First-principles data

At the LDA level, chalcopyrite silver indium disulfide ((001)-plane biaxial strain: -1.5%) shows a calculated lowest direct bandgap of 0.361 eV. Experiment gives unstrained AgInS2 (chalcopyrite, I-42d) a band gap of 1.9 eV.

At the HISS level, hexagonal MoAs (molybdenum monoarsenide) (P63/mmc) shows a cell volume per atom of 15.6 Å³/atom.